- Rb4SSe (R-3m): PET-MAD-S 1.6 (machine-learned potential) atomic volume 41 Å3/atom
- SrRuRhSi2 (I-4m2): DFT (PBEsol) (remark: without LO-TO splitting) highest-frequency Γ mode without LO–TO splitting 383 cm⁻¹
- rhombohedral Ga4InAs2Sb3 (R3m, no. 160): r2SCAN meta-GGA atomic volume 28 Å3/atom
- MgHgSe2 (Cm), (010) surface, 6.4 Å film: HSE06 hybrid DFT surface energy γ 0.3 J/m2
- Cs4Au2AsBi (Amm2), Ge substituting for Bi, 1 in 4: HSE06 hybrid DFT substitution energy 1.3 eV
- (11-20)-oriented rhombohedral SnPb4SeTe4 surface (R-3m, no. 166), 6.7 Å thick: SOGGA workfunction 4.1 eV
- CaCu6As2 (P4/mmm), neutral As-on-Cu antisite (12-fold site), 36-atom cell, from the pure elements: HSE06 hybrid DFT (remark: doubtful: it includes the strain energy of another functional's geometry) defect formation energy -0.6 eV
- (101)-oriented tetragonal Al4Cu2Fe surface (I4/mmm, no. 139), 3.8 Å thick: WC (remark: doubtful: it includes the strain energy of another functional's geometry) surface energy γ 1.8 J/m2
- cubic perovskite TlMgF3, neutral thallium interstitial, 40-atom supercell: PBE0 (remark: doubtful) total magnetic moment per cell 0.000 μB, maximum site-projected spin moment 0.000 μB
- tetragonal Rh4Ru (I4/m, no. 87): SevenNet-0 (machine-learned potential) ΔH_f 0.0 eV per atom
- tetragonal Sn6Ni4Y (I-42m, no. 121): MACE-MPA-0 (machine-learned potential) ΔH_f -0.3 eV per atom
- (110)-oriented tetragonal Zn4RhZr5 surface (P4/mmm, no. 123), 9.4 Å thick: HSE06 hybrid DFT (remark: doubtful: it includes the strain energy of another functional's geometry) surface energy γ 1.8 J/m2
- (100)-oriented tetragonal Mo4Zr surface (I4/m, no. 87), 3.6 Å thick: HSE06 hybrid DFT electronic DOS in a window of about ±0.2 eV centered on the Fermi energy 0.756 states/eV per atom
- trigonal LiRbTeCl6 (P312, no. 149): HSE06 hybrid DFT electron band mass 1.67 m₀
- hexagonal SnTa4C2As (P-6m2, no. 187): DFT (PBEsol) electronic DOS in a window of about ±0.2 eV centered on the Fermi energy 0.404 states/eV per atom, VRH shear modulus G 97.37 GPa, Hill Young's modulus E_H 251.8 GPa, elastic stiffness coefficient c11 305.2 GPa, elastic stiffness coefficient c12 102.4 GPa, elastic stiffness coefficient c13 180.3 GPa
- orthorhombic Ga5U3 (Cmmm, no. 65): HSE06 hybrid DFT ΔH_f -0.2 eV per atom